Q: What does OFR2 give for MnPt2Sn [Fm-3m]?
A: The volume per atom is 16.2 Å³/atom.

Task: estimate the SevenNet-l3i5 (machine-learned potential) result for WTi5ZrN7 [R3m].
Answer: volume per atom 10.1 Å³/atom

Q: What does rev-vdW-DF2 give for ZrPt4S4Se6 [P3m1]?
A: The volume per atom is 20.6 Å³/atom.

Task: estimate the rMS-RPBEl result for Rb2ZnHgF6 [Fm-3m].
Answer: volume per atom 17.4 Å³/atom

Q: What does r2SCAN+D3(BJ) give for OsAs6O12 [R-3]?
A: The volume per atom is 14.2 Å³/atom.

Q: What does r2SCAN give for Ta3Nb2Fe [Cmmm] (no spin)?
A: The volume per atom is 16.7 Å³/atom.

Q: What does r2SCAN give for Ti3NbC2N2 [R-3m] (at 9 GPa)?
A: The volume per atom is 9.8 Å³/atom.

Task: estimate the LDA result for KBaP [F-43m].
Answer: volume per atom 34.2 Å³/atom

Q: What does r2SCAN+rVV10 give for NiAlCl6 [C2/m]?
A: The volume per atom is 21.3 Å³/atom.

Task: estimate the Stillinger-Weber (force field) result for Hg3Zn5S6Te2 [P3m1] (+1% uniaxial strain along [0001]).
Answer: volume per atom 24.0 Å³/atom

Task: estimate the PBEsol result for TiNi4Cu5 [P4/mmm].
Answer: volume per atom 11.4 Å³/atom

Q: What does r2SCAN give for TaRhAuZn [I-4m2]?
A: The volume per atom is 15.4 Å³/atom.

Q: What does r2SCAN give for Cs5AuAsP [R3m]?
A: The volume per atom is 39.3 Å³/atom.

Task: estimate the r2SCAN result for CaCo2Sn7 [I4/mmm].
Answer: volume per atom 22.0 Å³/atom

Q: What does r2SCAN give for TiMnIrNi [P42/mmc]?
A: The volume per atom is 13.5 Å³/atom.

Task: estimate the LDA result for La4BiS7 [P-4m2] (at 2 GPa).
Answer: volume per atom 22.1 Å³/atom

Q: What does PET-OMat-S (machine-learned potential) give for Ni2Co3Ga [Cmmm]?
A: The volume per atom is 11.3 Å³/atom.

Task: estimate the PBEsol result for InGaAlSb3 [P1] (P1 order).
Answer: volume per atom 26.6 Å³/atom

Q: What does r2SCAN give for In4Pd6SnPb [C2/m] (+1% biaxial strain in the (100) plane)?
A: The volume per atom is 18.3 Å³/atom.

Q: What does SevenNet-0 (machine-learned potential) give for K2CuAgHf2S6 [Amm2]?
A: The volume per atom is 22.6 Å³/atom.

Task: estimate the MACE-MPA-0 (machine-learned potential) result for Hf2ZrNi4Si4 [Immm] (+1% uniaxial strain along [001]).
Answer: volume per atom 14.3 Å³/atom

Task: estimate the HSE06 result for CsKInBi [R3m].
Answer: volume per atom 45.3 Å³/atom

Q: What does r2SCAN give for IrGa4Al [I4/mcm] (-3.6% biaxial strain in the (001) plane)?
A: The volume per atom is 15.9 Å³/atom.

Q: What does PBEsol give for TaPd6Zn [P4/mmm] (at 9 GPa)?
A: The volume per atom is 14.0 Å³/atom.

Q: What does r2SCAN give for Ni2Ge [P4/nmm]?
A: The volume per atom is 12.1 Å³/atom.

Q: What does HSE06 give for ordered Zr0.75Ti0.25Se2 [Cmmm]?
A: The volume per atom is 25.5 Å³/atom.

Q: What does CHGNet 0.3.0 (machine-learned potential) give for Sr3C [Cmme] (at 2 GPa)?
A: The volume per atom is 31.9 Å³/atom.

Task: estimate the PBEsol result for Sr2HfTiSe6 [P4mm] (at 1.5 GPa).
Answer: volume per atom 25.5 Å³/atom

Task: estimate the PBEsol result for HgCd3S3Te [R3m].
Answer: volume per atom 27.1 Å³/atom

Task: estimate the PET-OMat-S (machine-learned potential) result for SrPd2AsP3 [Imm2] (+1.6% biaxial strain in the (010) plane).
Answer: volume per atom 21.1 Å³/atom

Q: What does PBEsol give for Ir2Sn2SeS [Pc]?
A: The volume per atom is 19.3 Å³/atom.

Q: What does PBEsol give for InFeB2O6 [R-3] (spins parallel)?
A: The volume per atom is 9.7 Å³/atom.